Calculated properties

compound, space group, system, method, remark, result
CsCl-type GdCu, -, -, r2SCAN, -, magnetic moment 3.73 μB/atom
Ti₃VSi₂Ge₂, "Pmmm, No. 47", -, r2SCAN, -, density of states within about 0.4 eV of the Fermi level 0.580 states/eV per atom
Y₃ScIn₄N₈, "Cm, No. 8", "Pb dopant on an In site (site 3 of 4), on 1 of 8 sublattice sites", HSE06, -, substitution energy 2.33 eV
Ti₃Co₅, "Pbam, No. 55", "neutral interstitial H, supercell size: 32 atoms", PBEsol, doubtful: two programs disagree under PBEsol, net spin moment of the cell 0.000 μB
Cs₂WOBrCl₄, "I4mm, No. 107", -, r2SCAN, -, density 4.087 g/cm³; mean distance to the nearest neighbour 2.559 Å; lattice constant a 7.276 Å; lattice constant c 10.55 Å; mean distance from Br to its nearest neighbour 2.766 Å; mean distance from Cl to its nearest neighbour 2.389 Å
TaTi₅In₂, "I4/mmm, No. 139", -, PBEsol, -, volume 17.7 Å³/atom
NaCoF₃ (110), "Cmcm, No. 63", 5.7 Å thick film, HSE06, -, magnetic moment 0.60 μB/atom
BaCuAs (110), "I4₁md, No. 109", 4.7 Å thick film, HSE06, -, electron affinity 2.46 eV